Calculated properties

compound & space group & functional & remark & cell volume per atom [Å³/atom] \\
\hline
ScTiCo4Ga6 & Amm2 & vdW-DF-cx & - & 14.2 \\
tetragonal Mg4SSeTe2 & I-4, tetragonal & PET-OMat-S (machine-learned potential) & - & 29.3 \\
triclinic Cl5LiPb2 & P1, triclinic & PBEsol & - & 28.7 \\
KAgReBrCl5 & P1 & r²SCAN & - & 29.2 \\
RbLi2F3 & I4/mmm & PBEsol & - & 12.1 \\
monoclinic Ag3Au4CdIn & Cm, monoclinic & r²SCAN & - & 18.1 \\
tetragonal As4BeMgPb2 & I-4, tetragonal & HSE06 & - & 25.9 \\
Ti2RuNiBi2 & I-42d & PBEsol & - & 19.0 \\
tetragonal Ag8Ni & I4/mmm, tetragonal & EAM (force field) & - & 16.6 \\
tetragonal Co3Sc2Ta & P4/mmm, tetragonal & HSE06 & doubtful: the cell isn't fully relaxed & 15.7 \\
trigonal As2LaLi3 & P-3m1, trigonal & r²SCAN+D3(BJ) & - & 18.8 \\
Ca2CuAgCoO2S2 & I-4m2 & MACE-MPA-0 (machine-learned potential) & doubtful: it relaxed to a cell whose proportions differ from the given one's by over 8% & 15.3 \\